DFT results

## hydroxylated (-111) surface of monoclinic HfO2 with 2.3 terminal OH/nm² and 2.3 bridging OH/nm², band of the symmetric Mo-O stretch of O bonded to Hf and Mo (one mode per cell) at the reacting site after the step O-H* + MoO2Cl2 → O-MoO2Cl* + HCl, 1.3 nm² cell
DFT (PBEsol) results
remark: such values missed their lab check in r2SCAN+rVV10; the product may have lower forms
harmonic vibrational frequency: 863 cm^-1

## low-cristobalite SiO2(101) (single-silanol coverage: 4.9 nm⁻²), band of the bend of OH bonded to Si (mixed with the Si-O stretch of OH bonded to Si; motion of the slab's own bonds; one mode per cell) at the reacting site before the step O-H* + Hf(OEt)4 → O-Hf(OEt)3* + EtOH, 1.6 nm² cell
DFT (PBEsol) results
remark: such values missed their lab check in r2SCAN+rVV10
harmonic vibrational frequency: 991 cm^-1

## hydroxylated (0001) surface of α-Al2O3 at a bridging OH coverage of 15.3 nm⁻², band of the O-H stretch of weakly hydrogen-bonded OH bonded to two Al (the higher in wavenumber of 2 such; one mode per cell) at the reacting site before the step O-SiMe3* + TiCl4 → O-TiCl3* + SiMe3Cl (earlier: SiMe3(NMe2) binds at O-H and loses NMe2 as HNMe2), 1.4 nm² cell
DFT (PBEsol) results
remark: such values missed their lab check in r2SCAN+rVV10
harmonic vibrational frequency: 3744 cm^-1

## NH2/H-terminated Si(100)-(2×1) (one of each per dimer, all NH2 on the same side of the dimer row), band of the antisymmetric deformation of CH3 bonded to N (mixed with the antisymmetric deformation of CH3 bonded to C; 6 modes per cell) at the reacting site after the step N-H* + Hf(NEtMe)4 → N-Hf(NEtMe)3* + HNEtMe, 1.2 nm² cell
DFT (PBEsol) results
remark: the product may have lower forms
harmonic band position averaged over modes with intensities as weights: 1412 cm^-1

## AlN (aluminum nitride), B incorporated on the Al sublattice neighboring a N vacancy defect, charge -1, C1 symmetry, local vibrational mode: the only one, mostly of atoms other than the defect's B, in a phonon gap
PBEsol at r²SCAN's lattice results
remark: its lab check passed, but had no case like this
harmonic frequency: 585 cm^-1

## β-Si3N4(0001) functionalized with NH2 at 6.0/nm² and NH at 6.0/nm², band of the rock of CH3 bonded to C (mixed with the skeletal bend at Mo bonded to four N; the 4th highest in wavenumber of 4 such; one mode per cell) at the reacting site after the step N-H* + Mo(NtBu)2(NMe2)2 → N-Mo(NtBu)2(NMe2)* + HNMe2, 1.5 nm² cell
rev-vdW-DF2 results
remark: such values missed their lab check in r2SCAN+rVV10; the product may have lower forms; less sure, as it couples to atoms that were held
harmonic vibrational frequency: 302 cm^-1

## clean InP(110) slab, band of the antisymmetric deformation of CH3 bonded to N (3 modes per cell) at the reacting site after the step SiMe3(NMe2) → SiMe3* + NMe2*, 1.5 nm² cell
rev-vdW-DF2 results
remark: the product may have lower forms
harmonic band position averaged over modes with intensities as weights: 1441 cm^-1

## zinc-blende AlAs in F-43m, Si on Al's site next to Si on Al's site, charge 0, Cs symmetry, local vibrational mode: the 5th highest of 6 found about its light atoms, mostly of atoms other than the defect's Si and Si, in a phonon gap
r2SCAN meta-GGA results
remark: its lab check passed, but had no case like this; the defect has a further local mode, which wasn't calculated
harmonic frequency: 296 cm^-1
harmonic vibrational wavenumber with ³⁰Si substituted for ²⁸Si at both Si atoms of the defect: 295 cm^-1

## zinc-blende GaAs in F-43m, Si on Ga's site next to a vacancy of Ga, charge 0, Cs symmetry, local vibrational mode: the 2nd highest of 3
r2SCAN meta-GGA results
remark: the ground state's spin is unsure
harmonic frequency: 361 cm^-1
harmonic wavenumber for a supercell of 64 lattice sites with single-k-point sampling: 365 cm^-1
ω_harm (defect ²⁸Si → ³⁰Si): 351 cm^-1

## bare Mo(110), band of the antisymmetric deformation of CH3 bonded to In (2 modes per cell) at the reacting site after the step InMe3 → InMe2* + Me*, 1.1 nm² cell
r²SCAN+rVV10 results
remark: such values missed their lab check in r2SCAN+rVV10; the product may have lower forms
harmonic band position averaged over modes with intensities as weights: 1438 cm^-1
harmonic frequency with H replaced by D: 1043 cm^-1

## bare Ru(0001), loss peak (mostly the umbrella of CH3 bonded to Ru and Si) in the infrared difference spectrum (after less before, reacting groups only, field normal to the surface, 20 cm-1 line width) of the step Cl* + SiMe3* → SiMe3Cl (earlier: SiMe3Cl dissociates at its bond to Cl), 1.0 nm² cell
r²SCAN+rVV10 results
remark: such values missed their lab check in r2SCAN+rVV10; the product may have lower forms
harmonic vibrational frequency: 1309 cm^-1

## hydroxylated bixbyite In2O3(111) slab carrying 3.4 bridge-bonded OH per nm², band of the antisymmetric Hf-Cl stretch of Cl bonded to Hf (mixed with the antisymmetric In-O stretch of O bonded to Hf and three In; the higher in wavenumber of 2 such; one mode per cell) at the reacting site after the step O-H* + HfCl4 → O-HfCl3* + HCl, 1.8 nm² cell
DFT (PBEsol) results
remark: such values missed their lab check in r2SCAN+rVV10; the product may have lower forms; less sure, as it couples to atoms that were held
harmonic vibrational frequency: 372 cm^-1

## GaN(0001), with OH on three in four of the top Ga atoms and H2O on the rest, band of the torsion of OH bonded to Ga (mixed with the Ga-O stretch of OH bonded to Ga; the highest in wavenumber of 4 such; one mode per cell), 1.0 nm² cell
DFT (PBEsol) results
remark: the slab has an unscreened polarization field; another conformer than in r2SCAN+rVV10
harmonic vibrational frequency: 679 cm^-1

## a-InGaZnO4 (6.9 OH/nm²), loss peak (mostly the O-H stretch of hydrogen-bonded OH bonded to two Zn) in the infrared difference spectrum (after less before, reacting groups only, field normal to the surface, 20 cm-1 line width) of the step O-H* + O-SiH2(NEt2)* → (O)2SiH2* + HNEt2 (earlier: SiH2(NEt2)2 binds at O-H and loses NEt2 as HNEt2), 1.2 nm² cell
r²SCAN+rVV10 results
remark: such values missed their lab check in r2SCAN+rVV10; one small patch, and a learned potential made the glass; the product may have lower forms
harmonic vibrational frequency: 3651 cm^-1

## uncovered (111) face of aluminum, band of the symmetric C-H stretch of CH3 bonded to N (2 modes per cell) at the reacting site after the step SiMe3* → SiMe2* + Me* (earlier: SiMe3(NMe2) dissociates at its bond to NMe2), 1.1 nm² cell
DFT (PBEsol) results
remark: such values missed their lab check in r2SCAN+rVV10; the product may have lower forms
harmonic band position averaged over modes with intensities as weights: 2889 cm^-1

## diamond (carbon), Be substitutional neighboring H at an interstitial site, charge 0, Cs symmetry, local vibrational mode: the highest of 3, an asymmetric C-H-Be stretch
PBEsol at r²SCAN's lattice results
remark: may depend on the cell's size and k-points
harmonic frequency: 2628 cm^-1